Within DD-r²SCAN, gallium on the zinc site adjacent to a zinc-site vacancy (Ga_Zn–V_Zn) in IGZO (InGaZnO4) (P2/m, No. 10) (with its cations ordered, net spin 1 μB at charge +2 and 0 μB at charge +1) (remark: one charge is never the lowest (negative U); such values missed their lab check) is found to have a vertical luminescence energy for conduction-band electron capture, initial defect charge +2 of 0.83 eV, a vertical excitation energy from the defect level to the CBM, initial charge state +1 of 3.93 eV, a vertical optical emission energy, defect to valence band, charge +1 before capture of 0.16 eV and a vertical photoionization energy for hole emission from charge state +2 of 3.25 eV.
An aluminum-for-hafnium substitution adjacent to an aluminum-for-hafnium substitution (Al_Hf–Al_Hf) in m-hafnia (net spin 2 μB at charge +2 and 1 μB at charge +1) was studied in hybrid DFT (HSE06) (remark: the same atoms are lower as another defect; such energies were too low in their lab check), where its vertical luminescence energy for conduction-band electron capture, initial defect charge +2 equals 3.89 eV.
Within DD-r²SCAN, a molybdenum-for-indium substitution adjacent to an indium-site vacancy (Mo_In–V_In) in bixbyite indium(III) oxide (on the In site with 6 O neighbours at a mean 2.19 Å and the In site with 6 O neighbours at a mean 2.19 Å, net spin 1 μB at charge +3 and 0 μB at charge +2) (remark: one charge is never the lowest (negative U); such values missed their lab check) is found to have a vertical luminescence energy for conduction-band electron capture, initial defect charge +3 of 0.13 eV and a vertical excitation energy from the defect level to the CBM, initial charge state +2 of 3.15 eV.
Within HISS, interstitial C in diamond cubic Si (Fd-3m) (net spin 1 μB at charge +1 and 0 μB at charge 0) (remark: such values missed their lab check) is found to have a vertical luminescence energy for conduction-band electron capture, initial defect charge +1 of 0.77 eV, a vertical excitation energy from the defect level to the CBM, initial charge state 0 of 1.04 eV, a vertical optical emission energy, defect to valence band, charge 0 before capture of 0.38 eV and a vertical photoionization energy for hole emission from charge state +1 of 0.66 eV.
Within DD-r²SCAN, Fe on Hf's site in HfSiO4 (I41/amd) (net spin 7 μB at charge +1 and 6 μB at charge 0, in a metastable form at charge +1) (remark: the spin is unsure; such values missed their lab check) is found to have a vertical luminescence energy for conduction-band electron capture, initial defect charge +1 of 6.11 eV and a vertical photoionization energy for hole emission from charge state +1 of 2.48 eV.
Within hybrid DFT (HSE06), Zr on Ga's site next to a vacancy of Ga in beta-Ga2O3 (C2/m) (on the Ga site with 4 O neighbours at a mean 1.84 Å and the Ga site with 4 O neighbours at a mean 1.84 Å, net spin 1 μB at charge -1 and 0 μB at charge -2, in a metastable form at charge -1) (remark: it has rearranged away from the named sites; one charge is never the lowest (negative U); such energies were too low in their lab check) is found to have a vertical luminescence energy for conduction-band electron capture, initial defect charge -1 of 1.37 eV and a vertical excitation energy from the defect level to the CBM, initial charge state -2 of 3.81 eV.
Within DFT (r2SCAN), Si on Hf's site next to a vacancy of O in HfZrO4 (Pc) (on the O site with 2 Hf + 2 Zr neighbours at a mean 2.19 Å, net spin 1 μB at charge +1 and 0 μB at charge 0, in a metastable form at charge 0) (remark: one charge is never the lowest (negative U); the host also self-traps holes; such energies were too low in their lab check) is found to have a vertical optical emission energy, defect to valence band, charge 0 before capture of 2.62 eV and a vertical photoionization energy for hole emission from charge state +1 of 4.18 eV.
Fe on Zn's site in zinc-blende ZnSe (F-43m) (net spin 5 μB at charge +1 and 4 μB at charge 0) was studied in HISS (remark: such values missed their lab check), where its vertical luminescence energy for conduction-band electron capture, initial defect charge +1 equals 2.46 eV and its vertical photoionization energy for hole emission from charge state +1 equals 0.40 eV.